the aqueous oxidation of the Si-Si bond of Si(OSiH3)(SiH3)(OH)-SiH3 (a cluster model of silicon with oxygen) by H2O2, 3 further explicit waters, etchant at 1 mol/L, an alternative to the lowest path found, multistep oxidation | PBE0-D3(BJ)/SMD//B3LYP-D4 (remark: this method missed its lab check) | Gibbs free energy of activation ΔG‡ at 25 °C for the greatest climb from the reactants or any previously reached minimum 91.5 kJ mol⁻¹
aqueous cleavage of the Si-Cl bond of Si(OSiH3)2(OH)-Cl (a cluster model of SiO2 with leftover Cl) by water, extra explicit H2O: 3, medium: pure water, mechanism: direct with no adduct, not the lowest path found | PBE0-D3(BJ)/SMD//B3LYP-D4 (remark: this method missed its lab check) | Gibbs free energy of activation ΔG‡ at 25 °C for the greatest climb from the reactants or any previously reached minimum 49.8 kJ mol⁻¹
Si–O bond cleavage in Si(OH)F2-OSiH3 (a cluster model of SiO2) by HF in aqueous solution, 3 additional explicit H₂O, etchant at 1 mol L⁻¹, alternative pathway (associative) rather than the lowest found | ωB97M-V/C-PCM//B3LYP-D4 (remark: this method missed its lab check) | Gibbs free energy of activation ΔG‡ at 25 °C for the greatest climb from the reactants or any previously reached minimum 42.0 kJ mol⁻¹
Si–H bond scission by HF(aq) in the SiH(SiH3)2–H cluster model of Si, 1 M etchant, 3 more waters treated explicitly, associative channel | LC-ωPBE-D3(BJ)/SMD//B3LYP-D4 (remark: this method missed its lab check) | Gibbs free energy of activation ΔG‡ at 25 °C for the greatest climb from the reactants or any previously reached minimum 89.3 kJ mol⁻¹ | log10 of the Eyring rate constant per bond (s⁻¹) at 25 °C and 1 M etchant -2.8